First-principles data

Measurements on Fe3Al (Fm-3m) find a bulk modulus of 136 GPa (298 K, isothermal). When tetragonal triiron aluminide in #123 is calculated with DFT-r2SCAN, the log moment slope with log volume is 0.68 and the hydrostatic bulk modulus is 151 GPa.